r²SCAN run on Ca3S2Te (space group P-3m1), -2.25% biaxial strain in the (0001) plane, other dimensions held (remark: without LO-TO splitting) finished: ω_max(Γ) = 312 cm^-1
GGA-PBEsol run on Ca2PtSe (space group P4/mmm) (remark: doubtful) finished: harmonic average of the effective mass of holes over crystal directions = 0.485 m0
r²SCAN run on GdGaAl3 (space group I4mm) finished: density of states within about 0.2 eV of the Fermi energy = 0.483 states/eV per atom, spin polarization near the Fermi level = -4.35 %, highest spin moment of any atom = 7.191 μ_B
PBEsol+D4 run on NaCsPH (space group P3m1), at 2 GPa (remark: without LO-TO splitting) finished: ω_max(Γ) = 2148 cm^-1